Simulation summary

Compound & System & Method & Remark & ¹¹⁵In quadrupolar coupling constant C_Q [MHz] \\
\hline
amorphous In-Zn mixed oxide with a molar In-to-Zn ratio of 5:1 & In atom (bonded to 6 O; 3.25 Å from the defect) at an O vacancy holding one H (charge +1; as H on metal; the missing O was bonded to 4 In; nearest metals In at 2.0 Å, In at 2.4 Å, In at 2.5 Å, In at 2.7 Å and Zn at 3.1 Å) & LAK on r2SCAN geometries & such values missed their lab check, which had only other elements; a learned potential made the glass & -63 \\